DFT results

B8 BaO | r²SCAN | Ba 5p orbital occupancy per atom 5.9 | VBM-referenced center of mass of the occupied Ba 5p partial DOS -11.05 eV | O 2p orbital occupancy per atom 5.4 | VBM-referenced center of mass of the occupied O 2p partial DOS -0.93 eV
Ti8Sn2Sb (No. 12) | r²SCAN | Sb 5s orbital occupancy per atom 1.5 | Sb 5s-band center vs. E_F (occupied states) -10.54 eV | Sb 5p orbital occupancy per atom 3.8 | Sb 5p-band center vs. E_F (occupied states) -3.92 eV
CaGa (Pnma) | r²SCAN | Ga 4s orbital occupancy per atom 1.4 | Ga 4s-band center vs. E_F (occupied states) -6.00 eV | Ga 4p orbital occupancy per atom 2.9 | Ga 4p-band center vs. E_F (occupied states) -1.66 eV
Ca2YNi9 (No. 166) | r²SCAN | Y 4d orbital occupancy per atom 2.3 | Y 4d-band center vs. E_F (occupied states) -2.86 eV | Ni 3d orbital occupancy per atom 8.9 | Ni 3d-band center vs. E_F (occupied states) -1.87 eV
Hf6ZrIn (No. 38) | r²SCAN | In 5p orbital occupancy per atom 2.6 | In 5p-band center vs. E_F (occupied states) -2.44 eV
CaLaON (R3m) | r²SCAN | La 5d orbital occupancy per atom 1.6 | VBM-referenced center of mass of the occupied La 5d partial DOS -1.64 eV | La 4f orbital occupancy per atom 0.2 | VBM-referenced center of mass of the occupied La 4f partial DOS -0.87 eV | O 2p orbital occupancy per atom 5.1 | VBM-referenced center of mass of the occupied O 2p partial DOS -2.37 eV
Sc6CuP2 (No. 189) | r²SCAN | Sc 3d orbital occupancy per atom 1.9 | Sc 3d-band center vs. E_F (occupied states) -1.74 eV | Cu 3d orbital occupancy per atom 9.6 | Cu 3d-band center vs. E_F (occupied states) -3.62 eV | P 3p orbital occupancy per atom 4.1 | P 3p-band center vs. E_F (occupied states) -3.76 eV
La2Ru3IrGe4 (P-4m2) | r²SCAN | Ir 5d orbital occupancy per atom 8.0 | Ir 5d-band center vs. E_F (occupied states) -3.16 eV | Ge 4s orbital occupancy per atom 1.3 | Ge 4s-band center vs. E_F (occupied states) -9.33 eV | Ge 4p orbital occupancy per atom 2.7 | Ge 4p-band center vs. E_F (occupied states) -3.55 eV